Simulation summary

HSE06 run on bixbyite yttrium sesquioxide, N_O–Si_Y complex, charge -1, spin 1/2, on the Y site with 6 O at a mean 2.28 Å, about C1 symmetry, nucleus: Y with 6 O at 2.22 to 2.78 Å, 3.89 Å from the atom with the most spin (remark: hardly checked against measurements for such a metal; this charge is never the stable one; the orbital term is left out, and may be large; the isotropic part lacks core polarization) finished: isotropic HFCC of ⁸⁹Y = -67.5 MHz, ⁸⁹Y dipolar hyperfine coupling constant T (A∥ = A_iso + 2T) = -5.24 MHz
HSE06 run on hafnium zirconate in Pc, no. 7, W_Hf–Y_Hf complex, polar orthorhombic phase, Hf and Zr in alternate (001) planes, charge -1, spin 1, about C1 symmetry, nucleus: Y with 7 O at 2.16 to 2.35 Å, part of the defect, 3.51 Å from the atom with the most spin (remark: hardly checked against measurements for such a metal; the isotropic part lacks core polarization) finished: isotropic HFCC of ⁸⁹Y = -1.96 MHz, ⁸⁹Y dipolar hyperfine coupling constant T (A∥ = A_iso + 2T) = -0.18 MHz
DD-PBE0 on HSE06 geometries run on quartz-type germanium(IV) oxide, N_O–Y_Ge complex, charge 0, spin 1, about C1 symmetry, nucleus: Y with 5 O at 2.04 to 2.84 Å and 1 N at 2.56 Å, part of the defect, 2.56 Å from the atom with the most spin (remark: the isotropic part lacks core polarization) finished: isotropic HFCC of ⁸⁹Y = 1.05 MHz, ⁸⁹Y dipolar hyperfine coupling constant T (A∥ = A_iso + 2T) = -0.23 MHz